Simulation summary

formula; space group; case; method; remark; result
zinc blende gallium(III) arsenide; -; complex of an As vacancy defect and C substituting for As, total magnetic moment 1 μB for q = +1 and 0 μB for q = 0; DD-r2SCAN; one charge is never the lowest (negative U); "transition level above valence band (+1/0) 0.12 eV; transition level below conduction band (+1/0) 1.23 eV"
vapor-phase conversion of MoO₂Br₂ and SiCl(CH₃)₃ into MoO₂BrCl and SiBr(CH₃)₃ by exchange of ligands; -; -; transition-state theory with Eckart tunneling on ωB97M-V//ωB97X-D3(BJ); not checked against measurements; "log10 of the reaction probability per collision (100 °C, high-pressure limit) -20.5; log10 of the reaction probability per collision (200 °C, high-pressure limit) -17.5; log10 of the reaction probability per collision (300 °C, high-pressure limit) -15.5; log10 of the reaction probability per collision (400 °C, high-pressure limit) -14.1"
gaseous Mg(OMe)2; -; name: dimethoxomagnesium; r2SCAN-D4//ωB97X-D3(BJ); "not checked against measurements; this method's vertical and adiabatic electronic energies are in an impossible order, so at least one is poor"; "vertical ionization energy 8.54 eV; adiabatic ionization energy 8.58 eV"
near-interfacial V_Si center in an Al₂O₃-on-Si(001) stack; -; 1.8 Å into the Si from interface 2, the lower (001) face of Si against Al2O3, at a site bonded to 4 Si, Fermi level at the VBM of Si, against Si; HISS; "one site in one model; includes a wider rearrangement of the stack; not checked against measurements"; formation energy (charge +1) 2.51 eV
orthorhombic-phase (100) Hf₀.₅Zr₀.₅O₂ on top of a-SiO₂; -; "Hf atom (bonded to 6 O at 1.98 to 2.41 Å and 2 F at 2.09 to 2.35 Å; bonded to the added F; 1.4 Å into the orthorhombic Hf0.5Zr0.5O2 from the interface) at an O vacancy with added 2 F (charge +2; 0.3 Å into the orthorhombic Hf0.5Zr0.5O2 from the interface) in a stack"; PBEsol ΔSCF on HSE06 geometries; "atoms' shifts narrowly missed their lab check; one small model of the interface; the alloy is an ordered stand-in; the defect has rebonded away from its first site; the frozen core made Hf's shifts 21% too large in test molecules"; "core-level Hf 4f binding-energy shift (relative to the same atom without the defect) 1.30 eV; initial-state part of the Hf 4f shift (relative to the same atom without the defect) 1.34 eV; final-state (screening) part of the Hf 4f shift (relative to the same atom without the defect) -0.04 eV"
monoclinic Al₇BN₈; Cm; Pd substituting for B, ordered phase of the alloy; HSE06; -; "distance from the Pd atom to its nearest neighbour, N (charge +1) 2.01 Å; displacement of the Pd atom from the lattice site (charge +1) 0.24 Å; distance from the Pd atom to its nearest neighbour, N (charge 0) 2.10 Å; displacement of the Pd atom from the lattice site (charge 0) 0.11 Å; distance from the Pd atom to its nearest neighbour, N (charge -1) 2.16 Å; displacement of the Pd atom from the lattice site (charge -1) 0.18 Å"
HfZrO4; Pc; W on Hf's site next to Y on Hf's site, polar orthorhombic phase, Hf and Zr in alternate (001) planes, charge 0, spin 1/2, about C1 symmetry, nucleus: Zr with 7 O at 2.02 to 2.27 Å, 3.41 Å from the atom with the most spin; HSE06; "not checked against measurements; the sign means little, as η is near 1"; "quadrupole coupling eQVzz/h of ⁹¹Zr 23.2 MHz; field-gradient asymmetry η 0.90"
the gas-phase ion-pair formation e⁻ + AsMe2(OiPr) → AsMe(OiPr)⁺ + CH3⁻ + e⁻; -; -; B2GP-PLYP-D3(BJ)//ωB97X-D3(BJ); not checked against measurements; thermochemical threshold energy at 0 K 9.73 eV
rupture of the Si–N linkage of Si(NH₂)₂(OH)-N(SiH₃)₂, a molecular model of silicon nitride, by HF together with HCl in aqueous medium; -; explicit solvation by 3 extra waters, 1 molar etchant in preassociated form, associative channel; ωB97M-V/SMD//B3LYP-D4; "this method missed its lab check; probably overstates the barrier, as another protonated group would leave first; ωB97M-V's Si-N barriers are far below those from measured etch rates"; "gas-phase electronic part of the Gibbs energy barrier at 25 °C 96.3 kJ/mol; continuum solvation part of the Gibbs energy barrier at 25 °C -38.7 kJ/mol; zero-point part of the Gibbs energy barrier at 25 °C -5.3 kJ/mol; thermal enthalpy part of the Gibbs energy barrier at 25 °C -5.0 kJ/mol; entropic (-TΔS) part of the Gibbs energy barrier at 25 °C 11.9 kJ/mol"
clean monoclinic ZrO₂(001); -; ordered monolayer of the alcohol C18H38O (R-OH → RO* + H*, R = octadecyl, H* on a surface anion); r2SCAN+rVV10 on rev-vdW-DF2 geometries; this kind of calculation missed its lab check; packing density with the lowest energy per molecule (out of 2.48 and 3.73) 2.48 molecules/nm²
amorphous oxide of Ga and Zn in the atomic ratio 1:2; -; "H atom (neighbours Zn at 1.68 Å (which has 3 O), Zn at 1.70 Å (3 O); nearest O at 2.45 and 2.54 Å) at interstitial H (charge -1; as H on metal; nearest metals Zn at 1.7 Å, Zn at 1.7 Å, Zn at 2.6 Å, Ga at 2.7 Å and Zn at 2.7 Å)"; r²SCAN; "such values missed their lab check, which had only other elements; a learned potential made the glass; usually not the lowest form at this charge"; "quadrupole coupling C_Q of ²H -0.039 MHz; field-gradient asymmetry η 0.73"
w-aluminum nitride; -; Y substituting for Al, charge +1, spin 1/2, about Cs symmetry, nucleus: Al with 4 N at 1.87 to 1.90 Å, 4.53 Å from the atom with the most spin, mean of 2 alike; PBEsol on HSE06 geometries; the isotropic part lacks core polarization; "isotropic ²⁷Al hyperfine coupling a -0.49 MHz; axial ²⁷Al hyperfine coupling b (A∥ = a + 2b) 1.66 MHz"